Calculated properties

amorphous phase of Mo5Si3, structure obtained by quenching the liquid by DFT-PBEsol (remark: a learned potential made the glass) => density of states at the Fermi level 0.65 states/(eV atom), energy above the I4/mcm crystal 0.319 eV/atom